MACE-MPA-0 (machine-learned potential) predicts that Cu3BiTe4 [I-42m] has a formation energy per atom of -0.1 eV/atom.